Simulation summary

r²SCAN gives BeCdSiO4 [I-4] an energy of formation of -2.57 eV per atom.

HSE06+D3(BJ) predicts that C2H4P4 [Cc] (remark: doubtful: it includes the strain energy of another functional's geometry) has an energy of formation of 0.18 eV per atom.

MACE-MPA-0 (machine-learned potential) predicts that Pd3Cu7 [C2/m] has an energy of formation of -0.11 eV per atom.

r²SCAN gives CsAuC2 [P42/mmc] an energy of formation of 0.05 eV per atom.

r2SCAN+D3(BJ) gives MgHg5Te6 [R32] (remark: doubtful: it includes the strain energy of another functional's geometry) an energy of formation of -0.18 eV per atom.

PBEsol gives Zn2TiSe4 [I-42m] an energy of formation of -0.69 eV per atom.

MS-PBEl predicts that Ti3S2Te4 [P3m1] (remark: doubtful: it includes the strain energy of another functional's geometry) has an energy of formation of -0.93 eV per atom.

PET-OMAD-S (machine-learned potential) gives Pb5ZnSTe5 [P3m1] an energy of formation of -0.20 eV per atom.